At the HSE06 level, Rh2O3(II)-type aluminium oxide shows a calculated least direct gap of 7.57 eV, a density of 4.09 g/cm³ and an energy above competing phases of 101 meV/atom. In experiments on Al2O3 (phase not stated), the density is 3.95 g/cm³ (fibre). In experiments on Al2O3 (α, R-3c), the band gap is 8.7 eV (single crystal).
According to HSE06, K2ZnO2 [No. 72] has a calculated least direct gap of 3.62 eV, a density of 3.44 g/cm³ and an energy above competing phases of -16 meV/atom. Experimentally, it has a density of 3.45 g/cm³ (single crystal, X-ray density).
According to HSE06, Li2BaTe2 [P-3m1] has a calculated least direct gap of 3.35 eV.
According to PBE0, Cs2PbCdF6 [Fm-3m] has a calculated least direct gap of 6.68 eV, a density of 5.67 g/cm³ and an energy above competing phases of 0 meV/atom.
According to HSE06+D3, YOI [R-3m] has a calculated least direct gap of 3.32 eV, a density of 5.74 g/cm³ and an energy above competing phases of 77 meV/atom.
According to r²SCAN, SrCoMnThO6 [P-1] has a calculated least direct gap of 1.04 eV.
At the HSEsol level, GaInZnS$_{4}$ [P3m1] shows a calculated least direct gap of 0.75 eV, a density of 4.27 g/cm³ and an energy above competing phases of 85 meV/atom.
At the HSE06 level, NbSeBr$_{3}$ [P2/c] shows a calculated least direct gap of 1.83 eV.
At the HSE06 level, NaFe4S4 [Cmmm] shows a calculated least direct gap of 0.79 eV.
At the HSE06 level, TlHf2TaO8 [P1] shows a calculated least direct gap of 4.24 eV.
According to HSE06, Hg2TeI [Cmcm] has a calculated least direct gap of 1.85 eV.
According to HSE06, KNaLiP [F-43m] has a calculated least direct gap of 2.34 eV.